Task: estimate the HSE06 result for Cd2MgS3 in P6_3mc.
Answer: calculated density 3.891 g/cc, avg. NN distance r_NN 2.500 angstrom, cell parameter a 4.123 angstrom, length of lattice vector c 20.03 angstrom and average of the 4 shortest interatomic distances from the Mg site 2.477 angstrom

Q: What does r2SCAN give for TaWN2 in Pmc2_1?
A: The calculated density is 13.26 g/cc, the avg. NN distance r_NN is 2.009 angstrom, the cell parameter a is 2.999 angstrom, the cell parameter along the b axis is 5.741 angstrom, the length of lattice vector c is 5.713 angstrom and the average of the 4 shortest interatomic distances from the W site is 2.031 angstrom.